[r2SCAN+D3(BJ)] Zr₂O₂TeS [Cm, monoclinic]: mean separation ⟨d⟩ between tellurium and its 16 closest neighbors = 3.281 Å, mean separation ⟨d⟩ between sulfur and its 16 closest neighbors = 3.246 Å